compound	method	areal energy density of the interface [J/m²]
ErAs on a Ge(111) substrate	DFT-r2SCAN	0.28
MoNi4 on a SiGe(100) substrate	DFT-r2SCAN	-0.31
ZrN on a SiGe(100) substrate	DFT-r2SCAN	1.59
TiAl3 on 6H-SiC(0001)	DFT-r2SCAN	1.56
ZrB2 on a β-Ga2O3(100) substrate	DFT-r2SCAN	-1.63
HfGe2 on β-Ga2O3(-201)	DFT-r2SCAN	-2.11
Hf5Si3 on a Si(110) substrate, with In segregated at the interface	DFT-r2SCAN	1.07
ReO3 on AlGaN2(0001)	DFT-r2SCAN	-2.45
Sc5Si3 on a GaAs(100) substrate	DFT-r2SCAN	-0.51
RhTe2 on AlGaN2(0001)	DFT-r2SCAN	1.46
ZrGa2 on a c-BN(001) substrate	DFT-r2SCAN	3.49
Hf3Si2 on an AlGaAs2(110) substrate	DFT-r2SCAN	0.94
Zr on a CdSe(0001) substrate	DFT-r2SCAN	-0.93
Hf2Ga3 on a SiGe(110) substrate	DFT-r2SCAN	0.82
Rh3Se8 on an AlN(000-1) substrate	DFT-r2SCAN	2.05
TaGe2 on a 6H-SiC(0001) substrate	DFT-r2SCAN	2.32